1. La/Al co-doped SrTiO3 perovskite (1 La replacing Sr and 1 Al replacing Ti per 8 f.u.), one quasi-random cell, stress-free: DFT-PBEsol (remark: not checked against measurements) ΔEf w.r.t. 0.875 SrTiO3 + 0.125 LaAlO3 (both perovskite) 18.9 meV per formula unit